| compound | symmetry | functional | remark | heat of formation [eV per atom] |
|---|---|---|---|---|
| AlSe | R3m | LDA | - | -0.69 |
| GeN₃Cl | P2₁/m | r²SCAN | doubtful: it relaxed to a cell whose proportions differ from the given one's by over 8% | 0.18 |
| ordered Cd₀.₅Hg₀.₅S₀.₅Te₀.₅ | Pmm2 | r²SCAN+rVV10 | - | -0.44 |
| Zr₃Al | Pmmn | AM05 | doubtful: it includes the strain energy of another functional's geometry | -0.26 |
| SrZnInSi₂ | Imm2 | optB86b-vdW | doubtful: it includes the strain energy of another functional's geometry | -0.18 |
| sulvanite-type Cu₃VTe₄ | - | PET-OMAD-S+D3(BJ) (machine-learned potential) | - | -0.07 |
| SnGe₂O₆ | P3̄1m | WC | - | -1.67 |
| CuAuMnGeSe₄ | I4̄ | PBEsol | - | -0.16 |
| Rh₂CoAl₃ | P3̄m1 | r²SCAN | - | -0.94 |
| HfTiNi₃W | R3m | WC | doubtful: it includes the strain energy of another functional's geometry | -0.25 |
| ScV₃O₆ | R3 | r²SCAN | - | -2.92 |
| BaCu2AlS4 | I-42m | TPSS | doubtful: it includes the strain energy of another functional's geometry | -0.96 |
| AsSeO | I4/mmm | HSE06 | - | -0.21 |
| Ti₅V | P6̄2m | PBEsol | - | 0.07 |
| Cd₂SiO₄ | Pbam | OFR2 | - | -1.74 |
| MgCu₂GeTe₄ | I4̄2m | LDA | - | -0.23 |
| ordered Ga₀.₈Al₀.₂As₀.₄Sb₀.₆ | Imm2 | r²SCAN+SOC | doubtful: it includes the strain energy of another functional's geometry | -0.32 |
| TiNbCo₁₀ | C2/m | LDA | doubtful: it includes the strain energy of another functional's geometry | -0.11 |
| Pb₃ZnSe₄ | P4/mmm | PET-OMat-S (machine-learned potential) | - | -0.46 |
| Ga₃AlBAs₅ | Imm2 | PBEsol | - | -0.16 |
| ScInTe₂ | P6₃/mmc | LDA | - | -0.89 |
| Sr₃AlPO₃ | P6₃/mmc | r²SCAN | - | -2.45 |
| YRuPO | P4/nmm | SevenNet-l3i5 (machine-learned potential) | - | -1.99 |
| Zr₂NbVN₄ | P3m1 | LDA | - | -1.69 |